Computed values

SiH adlayer on the Si-terminated Mo₅Si₃(110) surface, surface cell area 1.01 nm² by rev-vdW-DF2 (remark: not checked against measurements; at best metastable in rev-vdW-DF2) -> ΔE_f per adsorbate at 17.9 nm^-2 vs. SiH₄(g) and H₂(g), mean 0.23 eV
CH₃C adlayer on the Si-terminated IrSi(011) surface (axes b < a < c), surface cell area 1.57 nm² by r2SCAN+rVV10//rev-vdW-DF2 (remark: not checked against measurements; the surface itself rearranges; at best metastable in rev-vdW-DF2) -> ΔE_f per adsorbate at 10.2 nm^-2 vs. CH₄(g) and H₂(g), mean 3.02 eV
adsorbed CH₃C on the (321) surface of molybdenum, surface cell area 1.11 nm² by rev-vdW-DF2 -> ΔE_f per adsorbate at 0.9 nm^-2 vs. CH₄(g) and H₂(g), mean 0.87 eV, ΔE_f per adsorbate at 2.7 nm^-2 vs. CH₄(g) and H₂(g), mean 0.82 eV, ΔE_f per adsorbate at 4.5 nm^-2 vs. CH₄(g) and H₂(g), mean 0.83 eV, ΔE_f per adsorbate at 5.4 nm^-2 vs. CH₄(g) and H₂(g), mean 0.83 eV, ΔE_f per adsorbate at 7.2 nm^-2 vs. CH₄(g) and H₂(g), mean 0.96 eV, ΔE_f per adsorbate at 9.0 nm^-2 vs. CH₄(g) and H₂(g), mean 1.18 eV
atomic phosphorus on Ni-terminated delta-Ni₂Si(100) (axes b < a < c), surface cell area 1.05 nm² by r2SCAN+rVV10//rev-vdW-DF2 (remark: not checked against measurements) -> ΔE_f per adsorbate at 15.3 nm^-2 vs. PH₃(g) and H₂(g), mean -0.57 eV